Computed values

According to r2SCAN ΔSCF on r2SCAN+rVV10 geometries, a Cl atom (in Cl4Mo; bonded to Mo; one of 2 alike) of the adsorbed product of the step O-H* + MoCl5 → O-MoCl4* + HCl on SiO2(101) (α-cristobalite, single SiOH: 4.9 nm⁻²) (adsorbate coverage of 0.61 per nm²) (remark: not checked against measurements; the product may have lower forms) has a Cl 2p3/2 binding energy shift relative to Cl bonded to H in gas-phase HCl of -1.97 eV, a ΔBE_initial(Cl 2p3/2) vs. Cl bonded to H in HCl(g) of 0.63 eV and a final-state component ΔE_final of the Cl 2p3/2 shift from Cl bonded to H in HCl gas of -2.60 eV.

According to PBEsol ΔSCF on r2SCAN+rVV10 geometries, a Cl atom (bonded to 3 Rh of the surface) of the adsorbed product of the step MoO2Cl2 → MoO2Cl* + Cl* on pristine Rh(111) (adsorbate coverage of 1.01 per nm²) (remark: not checked against measurements; the product may have lower forms) has a Cl 2p3/2 BE shift (after adding the work function of the surface without adsorbates, reference: Cl attached to Mo in MoO2Cl2 vapor) of -2.63 eV.

At the HSE06 ΔSCF on r2SCAN+rVV10 geometries level, a Cl atom (no bond to the surface; accepting 2 H bonds from O) of reacted SiMe3Cl (split into C3H9Si (on O) and Cl (with no bond to the surface)) on OH/H-terminated Ge(100)-(2×1) (one of each per dimer, all OH on the same side of the dimer row) (adsorbate coverage of 0.78 per nm²) (remark: not checked against measurements; other products may be lower) shows a ΔE_B(Cl 2p3/2) vs. Si-bound Cl in SiMe3Cl(g) of -3.06 eV.

According to HSE06 ΔSCF on r2SCAN+rVV10 geometries, a Cl atom (in Cl3Hf; bonded to Hf; one of 3 alike) of reacted HfCl4 (split into Cl3FHf (with F from the slab, on F) and Cl (on Si)) on F-terminated Si(111) (one F per top-layer Si atom) (adsorbate coverage of 0.87 per nm²) (remark: not checked against measurements; an idealized termination; other products may be lower) has a Cl 2p3/2 binding energy shift relative to Cl bonded to Hf in gas-phase HfCl4 of -0.97 eV.

According to PBEsol ΔSCF on r2SCAN+rVV10 geometries, a Cl atom (bonded to Mo, and to Ru of the surface) of intact adsorbed MoO2Cl2 on bare, unpassivated (110) RuAl (adsorbate coverage of 1.00 per nm²) (remark: not checked against measurements; partly dissociated, with a bond stretched by over 18%; at best metastable, as a reacted form is lower) has a Cl 2p3/2 BE shift (after adding the work function of the surface without adsorbates, reference: Cl attached to Mo in MoO2Cl2 vapor) of -2.77 eV.

At the r2SCAN ΔSCF on r2SCAN+rVV10 geometries level, a Cl atom (in CH3Cl2Si; bonded to Si, and to Cu of the surface) of reacted SiMeCl3 (split into CH3Cl2Si (on Cu) and Cl (on Cu)) on pristine Cu(111) (adsorbate coverage of 1.14 per nm²) (remark: not checked against measurements; other products may be lower) shows a core-level Cl 2p3/2 binding-energy shift (relative to Cl bonded to Si in gaseous SiMeCl3, after adding the adsorbate-free surface's work function) of -2.44 eV, an initial-state part of the Cl 2p3/2 shift (relative to Cl bonded to Si in gaseous SiMeCl3, after adding the adsorbate-free surface's work function) of 0.30 eV and a final-state (screening) part of the Cl 2p3/2 shift (relative to Cl bonded to Si in gaseous SiMeCl3, after adding the adsorbate-free surface's work function) of -2.74 eV.

At the RPBE ΔSCF on r2SCAN+rVV10 geometries level, a Cl atom (in Cl2Sn; bonded to Sn, and to Ni of the surface) of reacted SnCl4 (split into Cl2Sn (on Ni and Si) and 2 × Cl (on Si)) on bare NiSi (010) substrate (Pnma axes, b < a, c) (adsorbate coverage of 0.89 per nm²) (remark: not checked against measurements; the thin slab distorts; the surface is metastable, as it has a lower form; other products may be lower) shows a Cl 2p3/2 BE shift (after adding the work function of the surface without adsorbates, reference: Cl attached to Sn in SnCl4 vapor) of -3.54 eV.

At the PBEsol ΔSCF on r2SCAN+rVV10 geometries level, a Cl atom (in Cl3Hf; bonded to Hf; Cl-Hf 2.37 Å) of the adsorbed product of the step HfCl4 → HfCl3* + Cl* on clean bixbyite In2O3(111) surface (adsorbate coverage of 0.56 per nm²) (remark: not checked against measurements; the product may have lower forms) shows a Cl 2p3/2 binding energy shift relative to Cl bonded to Hf in gas-phase HfCl4 of -3.01 eV.

According to RPBE ΔSCF on r2SCAN+rVV10 geometries, a Cl atom (bonded to Mo; one of 2 alike) of intact adsorbed MoCl5 on (2×2)-O/Ru(0001) (0.25 ML, hcp hollow) (adsorbate coverage of 0.99 per nm²) (remark: not checked against measurements; at best metastable, as a reacted form is lower) has a Cl 2p3/2 BE shift (after adding the work function of the surface without adsorbates, reference: Cl attached to H in HCl vapor) of -5.17 eV.

At the PBEsol ΔSCF on r2SCAN+rVV10 geometries level, a Cl atom (bonded to Ta; Cl-Ta 2.33 Å) of intact adsorbed TaCl5 on F/a-Al2O3 at 7.2 F atoms nm⁻² (adsorbate coverage of 0.90 per nm²) (remark: not checked against measurements; one small patch, and a learned potential made the glass; the surface is metastable, as it has a lower form; a bond of the surface opens) shows a Cl 2p3/2 BE relative to that of Cl bound to Ta in TaCl5 vapor (2.27 Å from the adjacent heavy atom) of -1.48 eV.

At the PBEsol ΔSCF on r2SCAN+rVV10 geometries level, a Cl atom (in Cl3MoO; bonded to Mo, and to Al of the surface; Cl-Mo 2.52 Å, Cl-surface Al 2.44 Å) of reacted MoOCl4 (split into Cl3MoO (on Al and Ni) and Cl (on Al and Ni)) on bare, unpassivated (110) NiAl (adsorbate coverage of 1.08 per nm²) (remark: not checked against measurements; other products may be lower) shows a Cl 2p3/2 BE shift (after adding the work function of the surface without adsorbates, reference: Cl attached to Mo in MoOCl4 vapor) of -2.40 eV.

At the PBEsol ΔSCF on r2SCAN+rVV10 geometries level, a Cl atom (in Cl4H2NSi2; bonded to Si; Cl-Si 2.09 Å) of the adsorbed product of the step N-Si(SiCl3)Cl2* + NH3 → N-Si(SiCl3)Cl(NH2)* + HCl (earlier: Si2Cl6 binds at N-H and loses Cl as HCl; SiCl3 = trichlorosilyl) on β-Si3N4(0001) termination carrying 6.0 NH2 + 6.0 NH per nm² (adsorbate coverage of 0.67 per nm²) (remark: not checked against measurements; the product may have lower forms) shows a Cl 2p3/2 binding energy shift relative to Cl bonded to Si in gas-phase Si2Cl6 of -2.69 eV.